Relaxed structures from a DFT study of these cases:
- C on O's site with added H near the interface of amorphous Al2O3 on amorphous InGaZnO4
- C on O's site near the interface of amorphous Al2O3 on amorphous InGaZnO4

They can include metastable forms and reference structures, such as a clean host or a free molecule. Learned potentials proposed many of the starting structures, and made any amorphous part.

A periodic cell (Al52CGa20HIn20O157Zn20, charge +7), relaxed in r2SCAN:
271
Lattice="11 0 0 0 11 0 0 0 25.6374" pbc="T T T"
O 7.529 9.417 0.344
In 2.328 3.975 0.407
Zn 3.398 0.338 0.627
Zn 6.774 0.161 0.673
O 5.644 7.013 0.695
O 0.137 10.794 0.834
O 5.781 2.988 1.018
Ga 5.67 5.13 1.038
In 9.505 9.515 0.956
O 1.378 7.808 1.082
In 3.518 7.333 1.155
O 3.774 5.109 1.46
O 8.744 3.076 1.585
In 10.802 6.424 1.582
Zn 10.6 3.194 1.75
Zn 1.444 9.645 1.722
O 3.384 9.714 1.664
O 3.248 2.025 1.769
O 8.85 5.803 2.014
O 0.843 4.612 2.169
Ga 5.129 1.926 2.303
O 5.821 0.189 2.386
O 9.767 8.209 2.62
O 8.966 10.813 2.619
O 0.473 1.811 2.792
Zn 8.003 4.282 2.93
O 6.191 5.16 2.852
Zn 8.089 7.272 2.975
O 4.115 7.401 3.166
Ga 2.184 2.093 3.3
In 4.617 9.439 3.336
Ga 10.485 0.433 3.41
Zn 4.162 4.505 3.379
O 6.637 8.555 3.579
O 0.729 9.941 3.614
O 0.906 6.859 3.655
O 4.982 2.732 3.912
O 7.543 1.687 3.999
In 7.412 10.548 3.97
Ga 0.893 4.971 4.094
Ga 10.863 8.324 4.072
O 2.355 3.709 4.2
O 2.862 0.822 4.454
In 5.876 6.614 4.456
Zn 2.756 6.992 4.585
O 10.375 4.184 4.73
O 7.693 3.696 4.86
C 7.497 2.419 5.024
O 8.034 6.543 5.005
O 5.369 10.81 4.978
Ga 4.497 1.466 5.098
O 4.191 5.527 5.072
Zn 2.007 10.204 5.094
O 10.236 0.934 5.175
O 3.337 8.808 5.238
Zn 10.862 2.628 5.824
O 1.574 5.747 5.843
O 10.454 8.523 5.846
H 5.114 10.43 5.873
O 7.959 9.917 5.953
In 8.985 4.928 6.123
O 7.236 1.957 6.188
In 2.995 4.242 6.289
O 4.022 2.241 6.639
O 5.892 7.157 6.616
In 9.944 10.517 6.633
In 8.117 7.877 6.659
Zn 0.457 6.954 6.845
O 1.22 10.731 6.837
O 1.443 2.924 7.007
In 4.161 8.245 7.116
Zn 2.357 1.244 7.249
O 9.854 3.336 7.43
O 4.814 10.28 7.419
O 9.667 6.484 7.494
O 2.03 7.867 7.731
In 6.849 10.731 7.681
Zn 5.947 5.534 7.793
O 7.662 4.676 7.915
O 4.284 4.427 7.986
O 8.777 0.533 8.102
In 8.046 2.599 8.186
Ga 1.236 9.479 8.168
O 7.474 8.858 8.447
Ga 4.568 2.546 8.474
O 6.195 1.665 8.597
O 10.459 9.389 8.662
In 0.48 3.41 8.847
O 3.385 1.128 8.972
Zn 9.038 5.495 9.161
O 4.397 8.401 9.242
Ga 4.18 10.33 9.282
O 0.198 1.455 9.588
O 2.271 9.892 9.626
O 2.09 4.407 9.742
O 5.688 5.942 9.689
Ga 4.018 5.027 9.845
Zn 2.41 7.798 9.774
In 6.418 7.876 9.923
In 9.596 0.259 10.034
Ga 10.113 8.153 10.067
Zn 1.833 0.712 10.161
O 4.625 3.258 10.296
O 10.256 4.367 10.337
O 8.594 7.074 10.281
O 8.182 1.875 10.397
O 0.617 7.184 10.401
O 5.604 10.591 10.458
Zn 6.249 1.471 10.624
O 3.247 6.45 10.897
O 9.827 9.604 11.269
In 1.307 5.397 11.431
Ga 3.599 2.696 11.74
In 9.26 3.053 11.713
O 2.28 1.439 11.828
Ga 4.179 7.586 12.028
Zn 8.327 6.463 12.108
O 6.004 7.845 12.053
O 3.459 9.33 12.069
O 5.069 1.58 12.334
Zn 5.015 10.524 12.364
O 2.93 4.203 12.481
O 8.274 4.666 12.477
O 10.184 1.426 12.66
Ga 9.873 9.132 13.048
Ga 0.996 1.34 13.119
O 8.411 7.974 13.25
O 0.576 8.261 13.308
O 0.35 5.478 13.389
Ga 2.179 9.266 13.361
O 3.587 6.977 13.587
O 7.727 2.311 13.736
Zn 4.074 5.03 13.734
Ga 5.888 2.272 13.817
Ga 6.667 8.377 13.789
O 5.833 4.105 13.931
O 6.16 10.172 13.958
O 1.401 10.807 14.005
Al 7.746 4.189 14.093
O 1.02 2.713 14.27
Al 0.051 4.132 14.478
Al 0.58 6.906 14.471
O 9.571 10.093 14.547
In 9.221 1.18 14.803
O 9.384 3.829 14.916
O 7.503 5.687 15.045
O 2.996 9.141 15.042
O 5.764 7.624 15.275
O 5.273 1.504 15.378
Al 3.632 7.467 15.38
O 1.921 6.65 15.53
O 10.182 7.213 15.483
Al 6.109 10.932 15.601
O 4.143 5.7 15.653
Al 1.928 10.394 15.778
O 3.042 3.42 15.863
Al 5.879 5.719 15.897
Al 9.839 8.986 15.95
Al 1.376 2.517 16.122
Al 8.656 6.506 16.144
O 7.747 0.322 16.169
O 0.646 4.314 16.161
Al 2.466 5.067 16.204
O 2.217 1.008 16.307
O 10.518 1.912 16.365
O 8.236 8.293 16.374
O 0.421 9.639 16.424
Al 4.563 2.782 16.484
Al 9.71 3.503 16.807
O 5.803 4.067 16.766
O 5.484 9.764 16.763
Al 6.553 8.276 16.944
O 8.898 5.108 17.242
O 8.06 2.738 17.285
O 3.859 7.691 17.299
O 6.697 6.427 17.398
O 2.676 10.138 17.646
Al 7.281 4.257 17.699
Al 7.863 1.068 17.791
O 4.233 1.92 17.948
O 2.446 5.234 17.942
Al 4.168 9.319 17.867
O 1.468 2.566 18.099
Al 2.576 1.031 18.176
Al 0.908 9.543 18.15
Al 2.714 6.893 18.412
O 10.253 3.456 18.603
O 1.326 7.906 18.591
O 6.444 0.489 18.677
Al 1.092 4.298 18.71
O 6.753 8.537 18.718
O 10.176 9.056 18.677
O 9.31 0.76 18.77
Al 10.863 1.762 18.82
O 0.869 0.188 18.9
O 0.035 5.7 18.992
Al 7.19 6.828 19.171
O 7.472 4.665 19.395
Al 9.395 5.017 19.371
Al 10.666 7.41 19.359
Al 5.056 1.46 19.46
O 8.903 6.807 19.457
O 4.54 9.312 19.652
Al 9.459 10.265 19.723
Al 6.37 9.954 19.828
O 3.331 0.805 19.89
O 3.438 6.739 19.996
O 5.931 6.364 20.329
O 5.905 2.786 20.399
O 1.81 4.227 20.389
O 0.407 1.862 20.587
O 7.973 10.146 20.574
Al 0.962 0.133 20.799
Al 6.098 4.61 20.763
Al 4.829 7.717 20.775
O 5.555 0.317 20.938
O 2.051 9.686 20.892
Al 3.73 10.393 20.965
O 9.721 4.655 21.131
Al 2.933 5.436 21.057
O 0.136 7.416 21.069
O 10.437 10.305 21.151
O 6.184 8.714 21.49
Al 1.27 3.003 21.552
O 4.348 4.519 21.582
Al 6.428 1.695 21.727
Al 1.718 8.088 21.815
Al 0.101 5.747 21.878
O 3.641 8.196 22.072
Al 7.625 9.432 22.135
O 8.141 2.076 22.232
O 1.888 6.238 22.22
Al 8.719 3.815 22.327
O 7.163 4.692 22.272
O 2.7 2.37 22.425
O 1.022 0.308 22.646
O 0.55 4.016 22.757
O 3.863 10.82 22.787
Al 4.066 3.381 22.893
Al 10.69 10.022 22.902
O 9.098 8.974 23.013
O 5.516 2.347 23.122
O 7.03 10.849 23.167
Al 2.517 0.822 23.284
O 10.181 6.06 23.393
O 0.837 8.637 23.407
O 5.111 6.246 23.49
Al 4.197 7.665 23.644
Al 8.338 1.026 23.681
Al 6.671 5.656 23.682
Al 5.313 10.575 23.753
Al 9.323 7.468 23.926
O 9.936 0.387 24.131
O 9.186 3.748 24.107
Al 10.86 4.449 24.289
O 7.625 7.069 24.263
O 5.329 8.919 24.342
O 3.899 3.426 24.672
O 2.914 7.499 24.788
Al 1.115 7.503 24.871
O 2.095 0.822 24.962
Al 5.471 2.443 24.956
O 7.438 1.708 25.061
O 6.694 4.569 25.117
O 5.072 0.638 25.195
Al 0.347 1.036 25.198
O 0.889 5.574 25.272
Al 6.573 8.085 25.313
O 10.219 7.844 25.41
O 0.399 2.881 25.452
Ga 8.091 3.405 25.594

A periodic cell (Al52CGa20HIn20O157Zn20, charge +7), relaxed in r2SCAN:
271
Lattice="11 0 0 0 11 0 0 0 25.6374" pbc="T T T"
O 7.558 9.398 0.329
In 2.361 3.965 0.4
Zn 6.781 0.132 0.645
Zn 3.442 0.312 0.639
O 5.648 6.991 0.687
O 0.162 10.8 0.828
O 5.78 2.987 1.024
Ga 5.626 5.111 1.011
In 9.531 9.51 0.952
O 1.389 7.815 1.092
In 3.548 7.386 1.193
O 3.751 5.117 1.483
O 8.784 3.098 1.559
Zn 10.659 3.118 1.647
In 10.811 6.423 1.583
Zn 1.468 9.659 1.731
O 3.407 9.712 1.713
O 3.254 2.026 1.759
O 8.873 5.803 2.092
O 0.804 4.596 2.19
O 5.824 0.189 2.328
Ga 5.142 1.914 2.321
O 9.808 8.201 2.62
O 8.977 10.809 2.59
Zn 7.89 4.285 2.816
O 6.137 5.137 2.843
O 0.479 1.829 2.85
Zn 8.112 7.294 3.005
O 4.135 7.454 3.2
Ga 2.232 2.022 3.315
Ga 10.482 0.422 3.405
Zn 4.196 4.439 3.403
O 6.657 8.514 3.541
In 4.578 9.517 3.485
O 0.735 9.955 3.613
O 0.953 6.848 3.657
O 7.611 1.69 3.942
In 7.382 10.533 3.901
O 4.983 2.665 3.954
H 9.925 3.719 4.064
Ga 1.007 4.97 4.06
Ga 10.905 8.319 4.071
O 2.368 3.647 4.211
O 2.96 0.715 4.397
In 5.843 6.641 4.429
Zn 2.774 6.99 4.606
O 7.82 3.688 4.794
O 10.447 4.123 4.771
C 7.542 2.415 4.961
O 8.012 6.505 5.042
O 5.548 10.769 5.025
O 4.154 5.516 5.058
Zn 1.964 10.225 5.143
O 10.221 0.927 5.172
Ga 4.595 1.324 5.157
O 3.259 8.801 5.257
O 1.502 5.649 5.85
O 10.537 8.508 5.846
O 8.029 9.856 5.848
Zn 10.913 2.482 5.992
O 7.21 1.994 6.123
In 8.893 4.925 6.211
In 2.999 4.194 6.292
O 4.021 2.215 6.635
O 5.829 7.179 6.585
In 9.915 10.474 6.616
In 8.045 7.875 6.668
Zn 0.444 6.94 6.848
O 1.189 10.764 6.871
O 1.458 2.881 7.085
In 4.155 8.368 7.116
Zn 2.43 1.192 7.322
In 6.663 10.779 7.309
O 9.821 3.34 7.407
O 9.623 6.484 7.503
O 4.606 10.389 7.525
O 1.992 7.87 7.736
Zn 5.902 5.581 7.788
O 7.593 4.642 7.947
O 8.667 0.506 8
O 4.259 4.438 7.992
In 8.011 2.558 8.194
Ga 1.203 9.479 8.18
O 7.31 8.955 8.332
Ga 4.551 2.566 8.498
O 6.15 1.639 8.557
O 10.411 9.381 8.66
In 0.449 3.415 8.892
O 3.346 1.204 9.092
Zn 8.96 5.505 9.195
O 4.327 8.411 9.263
Ga 4.126 10.356 9.357
O 0.091 1.454 9.596
O 5.679 6.014 9.673
O 2.204 9.916 9.654
O 2.063 4.402 9.782
Zn 2.393 7.789 9.764
In 9.497 0.189 9.917
Ga 4.03 5.059 9.852
In 6.364 7.992 9.9
Ga 10.106 8.143 10.092
Zn 1.728 0.727 10.179
O 8.534 7.132 10.247
O 4.644 3.31 10.309
O 10.158 4.345 10.305
O 8.149 1.83 10.379
O 0.603 7.172 10.415
O 5.571 10.53 10.529
Zn 6.237 1.38 10.586
O 3.24 6.453 10.911
O 9.81 9.615 11.261
In 1.337 5.41 11.476
Ga 3.583 2.704 11.709
In 9.204 3.026 11.709
O 2.244 1.467 11.823
Ga 4.181 7.594 12.032
Zn 8.204 6.486 12.067
O 6.013 7.819 12.059
O 3.447 9.331 12.08
O 5.048 1.587 12.321
Zn 4.975 10.545 12.42
O 2.931 4.199 12.499
O 8.264 4.687 12.467
O 10.172 1.471 12.728
Ga 9.852 9.14 13.041
Ga 0.99 1.361 13.137
O 8.399 7.975 13.247
O 0.561 8.27 13.31
O 0.357 5.485 13.405
Ga 2.16 9.272 13.364
O 3.584 6.981 13.59
O 7.718 2.329 13.712
Zn 4.075 5.037 13.738
Ga 5.878 2.293 13.793
Ga 6.664 8.389 13.794
O 5.832 4.124 13.941
O 6.156 10.181 13.972
O 1.401 10.821 14.01
Al 7.747 4.207 14.086
O 1.039 2.731 14.289
Al 0.049 4.135 14.484
Al 0.575 6.917 14.478
O 9.566 10.103 14.543
In 9.224 1.202 14.796
O 9.381 3.83 14.918
O 2.991 9.149 15.042
O 7.507 5.696 15.052
O 5.762 7.633 15.281
O 5.279 1.523 15.365
Al 3.631 7.476 15.381
O 1.919 6.662 15.537
O 10.181 7.226 15.492
Al 6.115 10.953 15.607
O 4.143 5.711 15.66
Al 1.928 10.406 15.777
O 3.045 3.433 15.876
Al 5.881 5.727 15.895
Al 9.838 9.001 15.943
Al 1.381 2.528 16.13
Al 8.656 6.521 16.15
O 7.754 0.345 16.167
O 0.64 4.324 16.173
Al 2.467 5.079 16.208
O 2.222 1.018 16.311
O 10.524 1.921 16.378
O 8.236 8.309 16.376
O 0.419 9.652 16.426
Al 4.572 2.794 16.479
Al 9.722 3.516 16.812
O 5.809 4.078 16.771
O 5.49 9.78 16.767
Al 6.553 8.286 16.944
O 8.911 5.123 17.249
O 8.071 2.755 17.294
O 3.865 7.703 17.301
O 6.707 6.435 17.399
O 2.68 10.148 17.65
Al 7.289 4.275 17.698
Al 7.878 1.083 17.791
O 4.248 1.922 17.94
O 2.449 5.247 17.945
Al 4.172 9.331 17.867
O 1.479 2.573 18.106
Al 0.911 9.554 18.149
Al 2.587 1.04 18.174
Al 2.72 6.905 18.412
O 10.266 3.469 18.61
O 1.334 7.92 18.598
O 6.461 0.497 18.676
Al 1.1 4.307 18.713
O 6.756 8.543 18.72
O 10.184 9.066 18.686
O 9.319 0.774 18.779
Al 10.875 1.771 18.822
O 0.876 0.194 18.91
O 0.049 5.711 19.012
Al 7.2 6.836 19.172
O 7.481 4.679 19.396
Al 9.405 5.028 19.371
Al 10.675 7.423 19.367
Al 5.072 1.471 19.451
O 8.913 6.819 19.465
O 4.548 9.322 19.655
Al 9.471 10.277 19.727
Al 6.382 9.963 19.826
O 3.346 0.82 19.886
O 3.449 6.749 19.995
O 5.943 6.374 20.335
O 5.92 2.796 20.392
O 1.83 4.229 20.387
O 0.42 1.867 20.595
O 7.985 10.142 20.574
Al 0.971 0.141 20.809
Al 6.111 4.618 20.759
Al 4.837 7.725 20.778
O 5.571 0.328 20.934
O 2.068 9.699 20.909
Al 3.745 10.411 20.956
O 9.733 4.661 21.132
Al 2.949 5.441 21.053
O 0.149 7.431 21.078
O 10.447 10.314 21.16
O 6.188 8.722 21.497
Al 1.296 3.005 21.55
O 4.363 4.523 21.578
Al 6.441 1.706 21.719
Al 1.737 8.091 21.823
Al 0.118 5.752 21.868
O 3.651 8.181 22.085
Al 7.64 9.423 22.132
O 8.156 2.071 22.228
O 1.9 6.238 22.218
Al 8.733 3.81 22.317
O 7.178 4.687 22.269
O 2.722 2.368 22.429
O 1.03 0.316 22.669
O 0.574 4.019 22.752
O 3.884 10.812 22.774
Al 4.087 3.386 22.89
Al 10.701 10.01 22.904
O 9.113 8.957 23.009
O 5.535 2.353 23.117
O 7.049 10.834 23.168
Al 2.546 0.814 23.283
O 10.207 6.059 23.394
O 0.856 8.637 23.42
O 5.119 6.228 23.5
Al 8.349 1.012 23.672
Al 6.683 5.645 23.68
Al 4.208 7.648 23.656
Al 5.331 10.556 23.74
Al 9.337 7.458 23.928
O 9.942 0.366 24.13
O 9.212 3.747 24.097
Al 10.88 4.461 24.273
O 7.642 7.05 24.266
O 5.343 8.905 24.347
O 3.926 3.432 24.671
O 2.934 7.493 24.812
Al 1.137 7.505 24.886
O 2.141 0.797 24.964
Al 5.491 2.433 24.954
O 7.452 1.704 25.052
O 6.703 4.553 25.112
O 5.088 0.63 25.172
Al 0.386 1.002 25.156
O 0.901 5.559 25.291
Al 6.588 8.068 25.318
O 0.438 2.853 25.424
O 10.233 7.828 25.415
Ga 8.108 3.396 25.567

A periodic cell (Al52CGa20In20O157Zn20, charge +6), relaxed in r2SCAN:
270
Lattice="11 0 0 0 11 0 0 0 25.6374" pbc="T T T"
O 7.561 9.418 0.317
In 2.352 3.969 0.448
Zn 6.804 0.161 0.656
Zn 3.438 0.33 0.658
O 5.656 7.001 0.684
O 0.165 10.777 0.818
O 5.796 2.997 1.028
Ga 5.672 5.119 1.046
In 9.53 9.506 0.961
O 1.397 7.811 1.098
In 3.553 7.372 1.197
O 3.785 5.119 1.49
O 8.775 3.089 1.583
In 10.822 6.419 1.6
Zn 1.473 9.654 1.742
O 3.413 9.716 1.715
O 3.271 2.041 1.764
Zn 10.632 3.166 1.763
O 8.86 5.811 2.009
O 0.856 4.601 2.171
O 5.835 0.204 2.325
Ga 5.16 1.931 2.329
O 9.783 8.206 2.625
O 8.974 10.829 2.579
O 0.526 1.78 2.781
Zn 8.026 4.293 2.933
O 6.198 5.144 2.855
Zn 8.089 7.281 2.965
O 4.121 7.437 3.208
Ga 2.243 2.039 3.325
Ga 10.487 0.434 3.396
Zn 4.196 4.452 3.404
O 6.644 8.527 3.52
In 4.58 9.499 3.487
O 0.724 9.942 3.609
O 0.907 6.834 3.657
In 7.382 10.549 3.895
O 7.601 1.714 3.956
O 4.957 2.666 3.959
Ga 0.897 4.946 4.101
Ga 10.883 8.314 4.075
O 2.342 3.666 4.213
O 2.948 0.716 4.405
In 5.859 6.635 4.433
Zn 2.759 6.964 4.61
O 10.361 4.177 4.72
O 7.672 3.71 4.858
C 7.488 2.428 4.981
O 8.019 6.539 5.013
O 5.54 10.76 5.014
O 4.194 5.499 5.064
Zn 1.955 10.215 5.133
O 10.256 0.94 5.155
Ga 4.588 1.312 5.153
O 3.252 8.793 5.257
Zn 10.861 2.627 5.825
O 8.033 9.867 5.842
O 1.569 5.714 5.852
O 10.53 8.525 5.853
O 7.175 1.952 6.137
In 8.974 4.933 6.117
In 3 4.196 6.271
O 4.014 2.208 6.625
O 5.838 7.193 6.59
In 9.923 10.512 6.594
In 8.071 7.88 6.656
Zn 0.46 6.95 6.84
O 1.184 10.76 6.87
O 1.431 2.895 7.021
In 4.157 8.37 7.112
Zn 2.392 1.22 7.276
In 6.674 10.781 7.305
O 9.82 3.326 7.418
O 9.645 6.496 7.486
O 4.624 10.386 7.527
O 2.002 7.884 7.75
Zn 5.915 5.563 7.755
O 7.623 4.671 7.893
O 8.668 0.516 7.992
O 4.267 4.425 7.978
In 7.995 2.58 8.149
Ga 1.202 9.488 8.183
O 7.335 8.955 8.338
Ga 4.538 2.555 8.479
O 6.147 1.651 8.559
O 10.411 9.399 8.668
In 0.451 3.407 8.836
O 3.313 1.211 9.058
Zn 8.989 5.503 9.136
O 4.338 8.423 9.277
Ga 4.125 10.372 9.351
O 0.059 1.503 9.69
O 2.071 4.392 9.745
O 5.673 5.992 9.651
O 2.204 9.927 9.659
Ga 4.021 5.046 9.829
Zn 2.397 7.798 9.764
In 9.477 0.191 9.901
In 6.375 7.955 9.871
Ga 10.098 8.149 10.078
Zn 1.717 0.742 10.164
O 8.545 7.11 10.238
O 4.637 3.294 10.306
O 10.225 4.394 10.306
O 8.146 1.849 10.375
O 0.603 7.192 10.418
O 5.546 10.59 10.534
Zn 6.225 1.434 10.587
O 3.232 6.442 10.899
O 9.788 9.616 11.257
In 1.298 5.392 11.424
Ga 3.573 2.702 11.71
In 9.271 3.03 11.651
O 2.25 1.446 11.826
Ga 4.175 7.596 12.006
O 6.006 7.825 12.034
Zn 8.243 6.455 12.054
O 3.443 9.332 12.084
O 5.035 1.606 12.35
Zn 4.971 10.559 12.414
O 2.904 4.197 12.488
O 8.288 4.653 12.457
O 10.171 1.486 12.751
Ga 9.843 9.129 13.031
Ga 0.993 1.351 13.137
O 8.397 7.952 13.236
O 0.557 8.264 13.308
O 0.352 5.469 13.392
Ga 2.158 9.265 13.365
O 3.604 6.984 13.579
Zn 4.061 5.041 13.712
Ga 5.862 2.305 13.82
O 7.697 2.32 13.758
Ga 6.655 8.375 13.767
O 5.829 4.142 13.952
O 6.153 10.168 13.967
O 1.398 10.812 14.018
Al 7.768 4.183 14.078
O 1.056 2.717 14.296
Al 0.062 4.12 14.479
Al 0.575 6.9 14.462
O 9.562 10.091 14.536
In 9.221 1.197 14.798
O 9.396 3.812 14.92
O 7.527 5.675 15.042
O 2.986 9.135 15.045
O 5.772 7.612 15.266
O 5.272 1.506 15.383
Al 3.635 7.462 15.373
O 1.922 6.644 15.519
O 10.185 7.213 15.483
Al 6.118 10.938 15.603
O 4.143 5.698 15.651
Al 1.927 10.393 15.782
O 3.049 3.418 15.89
Al 5.887 5.692 15.861
Al 9.84 8.988 15.931
Al 1.386 2.515 16.137
Al 8.662 6.506 16.145
O 7.756 0.328 16.172
O 0.648 4.313 16.172
Al 2.471 5.067 16.206
O 2.224 1.003 16.323
O 10.529 1.908 16.384
O 8.243 8.293 16.379
O 0.415 9.641 16.432
Al 4.569 2.776 16.497
Al 9.726 3.504 16.811
O 5.809 4.059 16.768
O 5.492 9.76 16.76
Al 6.554 8.263 16.933
O 8.915 5.11 17.246
O 8.072 2.743 17.297
O 3.867 7.689 17.298
O 6.709 6.411 17.384
Al 7.29 4.268 17.693
O 2.683 10.131 17.656
Al 7.876 1.071 17.794
O 2.451 5.238 17.945
Al 4.178 9.315 17.868
O 4.245 1.911 17.961
O 1.482 2.564 18.112
Al 2.586 1.024 18.187
Al 0.912 9.54 18.156
Al 2.725 6.894 18.416
O 10.266 3.458 18.611
O 1.334 7.903 18.593
O 6.458 0.482 18.678
Al 1.102 4.298 18.716
O 6.751 8.524 18.712
O 10.191 9.058 18.701
O 9.32 0.763 18.781
Al 10.875 1.762 18.823
O 0.878 0.187 18.908
O 0.047 5.7 19.005
Al 7.198 6.817 19.164
O 7.48 4.669 19.393
Al 9.405 5.016 19.373
Al 10.675 7.409 19.369
Al 5.072 1.453 19.469
O 8.912 6.806 19.457
O 4.551 9.309 19.656
Al 9.475 10.271 19.736
Al 6.383 9.944 19.828
O 3.341 0.799 19.901
O 3.449 6.739 20.001
O 5.941 6.36 20.329
O 5.923 2.782 20.403
O 1.827 4.223 20.392
O 0.424 1.861 20.594
O 7.986 10.133 20.574
Al 0.978 0.134 20.81
Al 6.112 4.606 20.768
Al 4.843 7.712 20.786
O 5.572 0.314 20.94
O 2.06 9.679 20.896
Al 3.74 10.383 20.972
O 9.732 4.655 21.134
Al 2.947 5.434 21.06
O 0.146 7.415 21.079
O 10.447 10.317 21.168
O 6.199 8.711 21.492
Al 1.289 3.001 21.559
O 4.361 4.514 21.582
Al 6.444 1.692 21.736
Al 1.729 8.085 21.827
Al 0.112 5.744 21.886
O 3.653 8.197 22.081
Al 7.641 9.429 22.141
O 8.159 2.079 22.233
O 1.902 6.235 22.222
Al 8.735 3.819 22.335
O 7.179 4.693 22.274
O 2.718 2.371 22.436
O 1.049 0.306 22.656
O 0.563 4.015 22.758
O 3.883 10.816 22.786
Al 4.082 3.386 22.905
Al 10.708 10.023 22.917
O 9.115 8.969 23.018
O 5.532 2.354 23.125
O 7.048 10.855 23.162
Al 2.544 0.821 23.298
O 10.19 6.053 23.397
O 0.857 8.634 23.417
O 5.127 6.251 23.466
Al 8.36 1.031 23.683
Al 6.683 5.656 23.685
Al 4.212 7.666 23.657
Al 5.331 10.576 23.756
Al 9.341 7.463 23.935
O 9.957 0.389 24.129
O 9.207 3.745 24.111
Al 10.885 4.441 24.301
O 7.641 7.065 24.265
O 5.352 8.919 24.342
O 3.918 3.437 24.681
O 2.941 7.507 24.812
Al 1.14 7.502 24.895
O 2.131 0.813 24.976
Al 5.487 2.45 24.965
O 7.458 1.715 25.059
O 6.703 4.562 25.113
O 5.086 0.645 25.181
Al 0.379 1.031 25.203
O 0.909 5.574 25.277
Al 6.593 8.084 25.321
O 0.424 2.874 25.449
O 10.242 7.837 25.414
Ga 8.108 3.412 25.6
